Calculated properties

formula; symmetry; case; functional; remark; result
B1 Cl1 N2 Sr2; R-3m; -; M05; -; calculated E_gap 4.86 eV
Ba2 Ni1 Pt2; P-3m1; -; HSE; -; heat of formation -0.49 eV/atom
Cl5 Co1 F1 Sn1; P1; -; GGA-PBEsol; -; average volume per atom 20.8 Å³ per atom
Cd2 S3 Se1 Sn2; R3m; lattice parameters set to Pb2Sn2S3Se values; GGA-PBEsol; without LO-TO splitting; highest-frequency Γ mode without LO–TO splitting 211 1/cm
Cu2MnSiSe4; I-42m; +1.6% biaxial strain in the (001) plane, other dimensions held; HSE; -; calculated E_gap 1.72 eV
S6 Sn3 Te2 Ti1; P3m1; [11-20] axis strained by -4.5%, remaining dimensions unchanged; mTASK; -; calculated E_gap 0.00 eV
Cd2Hg2Se3Te; Pm; -; vdW-DF2; -; average volume per atom 34.9 Å³ per atom
C2 Lu4 Sb1 Sn1; P-6m2; -; HSE; without LO-TO splitting; highest-frequency Γ mode without LO–TO splitting 524 1/cm